Calculated properties

Crystal, Symmetry, Method, Remark, Net moment [μB per atom]
Cu3PSe4, I-42m, HSE06+D3, -, 0.00
Be13C5N2, C2, r2SCANh, -, 0.00
LaAl(BO₃)₂, "R3̄, #148", r2SCAN, -, 0.00
germanium dioxide, "C2/m, #12", r2SCAN, -, 0.00
Nb₃Co₃CuInSn₂, "Imm2, #44", r2SCAN, -, 0.00
BaCa₂O₃, "P3̄m1, #164", r2SCAN, -, 0.00
PbTi2O5, Pmmn, r2SCANh, -, 0.00
Ca6La5AuGa18O6S36, P1, HSE06, -, 0.00
Mg₃Si₄H₄Br₆, "P3̄m1, #164", r2SCAN+rVV10, -, 0.00
Ga2Te2S, Cc, r2SCAN+rVV10, -, 0.00
La8Rh7, P-3m1, r2SCAN, -, 0.00
Rb₂Ge₂Se₅, "R3, #146", r2SCAN+rVV10, -, 0.00
bismuth niobate, "P2/c, #13", r2SCAN, -, 0.00
copper tantalum nitride, "I4̄2d, #122", HSE06+D3, -, 0.00
Tb2Ge2O7, C2/m, r2SCAN, 4f moments left out, 0.00
Cs₁₂O₃Te₂, "P2₁/m, #11", r2SCAN+rVV10, the magnetic order is undecided, 0.08
CrMn, Pm-3m, r2SCAN, -, 0.36
SrRh₂P₄, "I4/mmm, #139", r2SCAN, -, 0.00
RbZr2OTeSe, P4/mmm, r2SCAN+rVV10, -, 0.00
CsLiCdGeP4, I-4, r2SCAN+rVV10, -, 0.00
BaPtAl₃, "I4mm, #107", r2SCAN, -, 0.00
CoNi₃Ge₄, "Pm, #6", r2SCAN, the magnetic order is undecided, 0.00
V2W3O14, P1, r2SCAN+D4, -, 0.00
Hg3Al2Sn6I16Cl8, P-1, HSE06+D3, -, 0.00
gadolinium hafnate, "Fd3̄m, #227", r2SCAN, -, 0.00
WC-type molybdenum mononitride, "P6̄m2, #187", r2SCAN, -, 0.00
Al₄SiC₄, "I4̄2m, #121", r2SCAN, -, 0.00
NaLiAl₂O₄, "P2/m, #10", r2SCAN, -, 0.00
copper(II) sulfide, "Pbca, #61", r2SCAN+rVV10, -, 0.00
T12-germanium, -, r2SCAN+rVV10, -, 0.00
Al₂B₇C₈N₃, "Amm2, #38", r2SCAN, -, 0.00
Lu2TiO5, Cmcm, r2SCAN+rVV10, -, 0.00